OH-terminated m-HfO₂(1̄11) (terminal OH: 2.3 nm⁻², bridging OH: 2.3 nm⁻²), C atom (in C12H29N3Ta; bonded to N and 3 C) of the adsorbed product of the step O-H* + Ta(NtBu)(NEt2)3 → O-Ta(NtBu)(NEt2)2* + HNEt2, adsorbate coverage of 0.76 per nm² by HSE06 ΔSCF on r2SCAN+rVV10 geometries (remark: not checked against measurements; the product may have lower forms) -> core-level C 1s binding-energy shift (relative to C bonded to N and 3 C in gaseous Ta(NtBu)(NEt2)3) -0.14 eV
OH-terminated α-cristobalite SiO₂(101), 4.9 single SiOH/nm², reaction O-Co(C5H5)* + N2H4 → O-Co(NHNH2)* + CpH (co-reactant's ligand exchange; following O-H* + CoCp2 → O-Co(C5H5)* + CpH; the grafted Co is bonded to one O and one OH of the surface), cell cross-section 1.63 nm² parallel to the surface by transition-state theory on HSE06-D3(BJ)//r2SCAN+rVV10 (remark: r2SCAN+rVV10 missed its lab check on barriers; a lower path may exist; a spin crossing wasn't calculated; the reference surface isn't in its lowest form; this method's largest rise lies between other states) -> log k (base 10, s⁻¹) referenced to the adsorbed state, T = 100 °C -11.9, log k (base 10, s⁻¹) referenced to the adsorbed state, T = 200 °C -6.7, log k (base 10, s⁻¹) referenced to the adsorbed state, T = 300 °C -3.3, log k (base 10, s⁻¹) referenced to the adsorbed state, T = 400 °C -0.9
bulk crystalline CoO (space group Fm-3m), etch reaction CoO(s) + 2 CF3COOH(g) → Co(CF3COO)2(g) + H2O(g) by HSE06-D3(BJ)//r2SCAN+rVV10 (remark: only r2SCAN+rVV10 has a lab check's verdict) -> ΔE_rxn per atom removed (overall reaction) 1.00 eV
clean GaP(110), reaction Zn(CH3)2(g) → ZnCH3* + CH3* (dissociative adsorption; ZnCH3 goes to the P atom and CH3 to the Ga atom) at two bonded surface atoms (bare Ga and bare P), 1.25 nm² cell by HSE06-D3(BJ)//r2SCAN+rVV10 (remark: not checked against measurements) -> ΔE_r (separated reactants → product) at the best site found -1.73 eV
BN (space group F4̄3m, No. 216), C_N-V_N complex, charge +1, spin 1/2, about Cs symmetry, nucleus: N with 4 B at 1.56 to 1.57 Å, 6.64 Å from the atom with the most spin by PBEsol on HSE06 geometries -> ¹⁴N isotropic hyperfine coupling constant 2.12 MHz, ¹⁴N anisotropic hyperfine constant b (A∥ = a + 2b) 0.42 MHz, ¹⁴N NQCC -0.05 MHz, N↑ − N↓ in the atom's Voronoi cell 0.007 electrons
an interstitial N2 molecule in amorphous In-Zn oxide (In:Zn = 1:5) by r²SCAN (remark: a learned potential made the glass; not checked against measurements; a lower hop is often missed; one hop doesn't show how mobile it is) -> σ of the lowest single-hop migration energy E_m of N₂ over void-adjacent sites (q = 0) 0.43 eV
the reaction Al(CH3)(Cp)* → Al(CH3)* + (Cp)* on Al-terminated NiAl(100) by harmonic transition-state theory on r2SCAN+rVV10//rev-vdW-DF2 (remark: the same calculation in rev-vdW-DF2 missed its lab check on barriers; no saddle, as the path falls straight to the products) -> log10 of the backward rate constant in site⁻¹ s⁻¹ at 300 °C and unit coverages 1.2
reduced-density amorphous InGaZnO₄ (ρ = 5.24 g cm⁻³), O atom (neighbours Ga at 1.82 Å (which has 4 O), Ga at 1.91 Å (4 O), Ga at 1.92 Å (4 O); 1.84 Å from the defect) at an O vacancy (charge +2; the missing O was bonded to 1 In and 2 Ga; nearest metals Ga at 1.9 Å, Ga at 2.2 Å, In at 2.7 Å, Ga at 3.2 Å and Zn at 3.5 Å), broadened by 1 eV, energy scale aligned to the experimental peak of ZnO by r2SCAN with half a core hole (remark: such values missed their lab check; a learned potential made the glass) -> O K-edge absorption onset at a cross section of 0.25 Mb 532.43 eV, centroid energy of the O K-edge absorption spectrum between 528 and 548 eV 539.52 eV, O K-edge XAS peak position (1st of 3 peaks) 535.1 eV, energy of the 2nd of 3 peaks in the O K-edge XANES 538.9 eV, O K-edge absorption peak energy (3rd of 3 peaks) 542.6 eV
initially clean Al(110) with 2.2 F atoms added per nm², recoil ejection of F from the surface, outward normal impulse on an outermost fluorine atom bound to 1 surface aluminum atom, recoil energy 7.01 eV, one trajectory in a 0.90 nm² simulation cell at 0 K by r2SCAN molecular dynamics -> F rise (t = 6.65 fs) 0.54 angstrom, F rise (t = 14.4 fs) 1.07 angstrom, F rise (t = 21.99 fs) 1.51 angstrom, F rise (t = 32.55 fs) 2.04 angstrom, F rise (t = 44.51 fs) 2.58 angstrom, F rise (t = 55.23 fs) 3.03 angstrom
cyclo[C(CH₃)N(CH₃)SiHN(CH₃)] ring on Ni/Si-terminated NiSi(010) with lattice constants b < a < c by rev-vdW-DF2 -> r_max(C–N), adsorbate-internal bonds 1.55 angstrom, r_max(N–Si), adsorbate-internal bonds 1.99 angstrom, intra-adsorbate Si–H bond length 1.51 angstrom
rearranged form of bare β-Si3N4(0001), one impact of a neutral 25 eV O atom, incident along the normal, aimed at a point 0.1 Å from the highest Si atom, on a line that passes 0.10 Å from Si 0.6 Å below the top and 1.66 Å from N at the top, slab at 0 K, depths below the host's highest atom, negative above it by r2SCAN molecular dynamics (remark: one trajectory, not a mean) -> projectile–nearest-atom separation at 0.5 fs 3.27 angstrom, projectile–nearest-atom separation at 4.1 fs 2.74 angstrom, projectile–nearest-atom separation at 7.7 fs 2.16 angstrom, projectile–nearest-atom separation at 11.3 fs 1.52 angstrom, projectile–nearest-atom separation at 14.9 fs 1.07 angstrom, projectile–nearest-atom separation at 18.8 fs 1.54 angstrom
elementary step H₂* → 2 H* on the Al/Ir-terminated (110) surface of IrAl bearing 2.9 preadsorbed N(CH₃)₂ per nm², 1.02 nm² of surface per periodic cell by harmonic transition-state theory on RPBE//rev-vdW-DF2 (remark: the saddle is mainly another motion than the bond's breaking) -> log10(k_f/s⁻¹) at 200 °C 8.6, log10(k_f/s⁻¹) at 300 °C 9.2, log10(k_f/s⁻¹) at 400 °C 9.6, log10 of the backward rate constant in site⁻¹ s⁻¹ at 300 °C and unit coverages 0.4, log10 of the reactive sticking coefficient at 300 °C, neglecting site blocking by the layer -3.3
near-interfacial oxygen vacancy in the HfO₂/GaN(0001) system, HfO₂/GaN interface #1 (Ga-polar, (0001)), 0.8 Å on the amorphous HfO₂ side, bonded to 1Ga+2Hf by HSE (remark: one site in one model; a metastable level; includes a wider rearrangement of the stack; not converged with the cell's size; a lower structure may be missing; this method missed its lab check; includes rebonding) -> optical (vertical) defect level for charge +2 → +1, referenced to the valence band edge of GaN 3.48 eV, relaxation energy after the vertical transition from charge +2 to +1 1.46 eV, optical (vertical) defect level for charge +1 → +2, referenced to the valence band edge of GaN 0.63 eV, relaxation energy after the vertical transition from charge +1 to +2 1.39 eV, mass-weighted distortion ΔQ (+2/+1) 12.5 amu^½ Å
bare (0001) surface of α-Al₂O₃, surface Al atom (bonded to 5 O; 1.5 Å below the adsorbate-free surface's top heavy atom) beside the adsorbed product of the step BCl3 → BCl2* + Cl*, adsorbate coverage of 0.73 per nm² by HSE06 ΔSCF on r2SCAN+rVV10 geometries (remark: its lab check passed, but had no case like this; its calibration, in a metal, may not carry over; the product may have lower forms) -> BE(Al 2p3/2) relative to E_vac of the surface prior to adsorption (single-line experimental calibration) 78.71 eV
amorphous InZnO_x (In/Zn = 5/1), O atom (bonded to 3 In and 1 Zn; to 3 In without the defect; 3.83 Å from the defect) at interstitial H (charge -1; as a hydroxyl; nearest metals In at 2.6 Å, In at 3.0 Å, In at 3.0 Å, In at 3.3 Å and In at 3.3 Å) by LAK on r2SCAN geometries (remark: such values missed their lab check; a learned potential made the glass; the structure isn't a minimum in HSE06; it may ionize in a larger cell; metals trap two of the electrons, and in HSE06 such forms are almost never as stable as charge +1; includes a lasting rearrangement of the glass) -> ¹⁷O NMR quadrupolar coupling parameter C_Q -2.16 MHz
bond-breaking attack by aqueous H₂O₂, whose O–O bond stays intact, on the Ti–O bond of the Ti-silicate model cluster TiF₃–OSi(OH)₃, extra explicit waters: 3, etchant: 1 M, path: new group binds to the metal first by PBE0-D3(BJ)/SMD//B3LYP-D4 (remark: this method missed its lab check; includes the metal's uptake of water; the metal may hold too few waters; forms with a further bridge, which can be much lower, were left out) -> free energy of the pre-reaction complex with respect to the isolated reactants at 25 °C -27.2 kJ/mol, G_rel of the 1st TS (forming Ti–O bond, 25 °C, zero at separated reactants) -2.4 kJ/mol, G(first intermediate) − G(separated reactants) at 25 °C (intermediate with the bond intact and a new non-water group on the metal) -23.5 kJ/mol, Gibbs free energy of the second intermediate (bond intact, new non-water ligand on the metal) relative to the separated reactants at 25 °C -6.5 kJ/mol, free energy of intermediate 3 with respect to the isolated reactants at 25 °C (bond not yet cleaved, metal bearing a new group other than water) -18.8 kJ/mol, fourth-intermediate Gibbs energy measured from the separated reactants, with the bond whole and a new group other than water on the metal, 25 °C -9.2 kJ/mol
Cl substituting for Co at the coincidence interface of B20 CoSi(001) with TiN(001), solute coverage 1 atom per 0.77 nm², 4:9 coincidence cell, 0° rotation, TiN strained -2.4% and -2.4% by r²SCAN (remark: not checked against measurements; an idealized interface, with no sites tried inside the TiN; r2SCAN probably overstates its magnetism; the host has moments that may be an artifact; the interface was relaxed in a higher electronic state) -> bulk-to-free-surface segregation energy of a substitutional solute, bulk CoSi to CoSi fracture surface (negative ⇒ segregation favoured) -7.77 eV
HfF₄(100) surface, ligand transfer F* + SnCl4 → Cl* + SnFCl3, which hands Cl to a top Hf atom (originally bonded to 6 F), simulation cell with a 1.52 nm² cross-section parallel to the surface by rev-vdW-DF2//r2SCAN+rVV10 (remark: r2SCAN+rVV10 missed its lab check on barriers; a higher saddle may lie on the way) -> intrinsic barrier from the adsorbed state 0.47 eV, E_TS − E_separated reactants -0.01 eV, barrier for the reverse step, starting from the adsorbed products 0.06 eV, E_a,overall (largest rise from any state to a later one, incl. desorption) 1.07 eV
monoclinic ZrO₂ (space group P2₁/c, No. 14), N_O-Y_Zr complex, charge +1, spin 1/2, on the O site with 3 Zr at a mean 2.09 Å, about C1 symmetry, nucleus: Zr with 7 O at 2.07 to 2.32 Å, 3.19 Å from the atom with the most spin by DD-PBE0 on HSE06 geometries (remark: the isotropic part is numerically unsure by about 3 MHz; the isotropic part lacks core polarization) -> ⁹¹Zr isotropic hyperfine coupling constant -13.9 MHz
MgAl2O4 spinel (space group Fd-3m), Ba on Al's site by r²SCAN -> closest barium–oxygen distance, charge state 0 2.27 angstrom, distance of the Ba atom from the lattice site, charge 0 0.08 angstrom, closest barium–oxygen distance, charge state -1 2.41 angstrom, distance of the Ba atom from the lattice site, charge -1 0.05 angstrom
Si(OH)₂-O Si-O bond of the ring Si(OH)₂O(SiH₂O)₂ (a strained SiO₂ cluster model) cleaved by H₃PO₄ with H₃O⁺ in water, 3 additional explicit water molecules, 1 M preassociated etchant, associative pathway by ωB97M-V/C-PCM//B3LYP-D4 (remark: this method missed its lab check) -> G(product complex) − G(separated reactants) at 25 °C 22.5 kJ/mol
the aqueous cleavage of the Si-N bond of SiH(OH)2-NHSiH3 (a cluster model of silicon nitride) by H2F3⁻, 3 further explicit waters, etchant at 1 mol/L, associative path by ωB97M-V/SMD//B3LYP-D4 (remark: this method missed its lab check) -> free energy of the pre-reaction complex with respect to the isolated reactants at 25 °C 18.0 kJ/mol, Gibbs free energy of the first transition state (Si-F bond formation and H transfer) relative to the separated reactants at 25 °C 46.7 kJ/mol, G(adduct intermediate) − G(separated reactants) at 25 °C -13.8 kJ/mol, G(product complex) − G(separated reactants) at 25 °C -40.4 kJ/mol
Ir(210) (space group Fm3̄m, No. 225), stepped cleavage, 15.5 Å slab, surface cell 4.71 Å × 7.19 Å, γ = 77°, Ir at 0.69 Å depth below the outermost atom by r²SCAN -> Bader charge -0.05 e, d_min(Ir-Ir) 2.633 angstrom
adsorbate-free Pt(111), F atom (bonded to Pt of the surface; one of 2 alike) of reacted NF3 (split into FN (on Pt) and 2 × F (on Pt)), adsorbate coverage of 0.94 per nm² by r2SCAN ΔSCF on r2SCAN+rVV10 geometries (remark: not checked against measurements; other products may be lower) -> F 1s BE shift (after adding the work function of the surface without adsorbates, reference: F attached to N in NF₃ vapor) -7.68 eV, F 1s BE shift, initial-state part (adsorbate-free surface WF added, reference: F bonded to N in gas-phase NF₃) -3.44 eV, F 1s BE shift due to final-state effects, referenced to F bound to N in NF₃ vapor (WF of the adsorbate-free surface added to the BE) -4.24 eV